At the DFT-r2SCAN level, SnRh2SrAs [P4/nmm] shows a shear modulus G of 38.3 GPa, a Young's modulus of elasticity of 103 GPa, a Poisson's ratio of 0.35, a crystal density of 8.06 g cm⁻³, a bulk modulus under hydrostatic loading of 111 GPa and a universal anisotropy index (5G_V/GR + KV/KR − 6) of 0.36.
At the r2SCAN shifted to the HSE06 gap level, PtMgF6 [R-3] shows an ordinary-ray index of refraction at a wavelength of 589 nm of 1.64 and an index of refraction for c-polarized light (589 nm) of 1.66.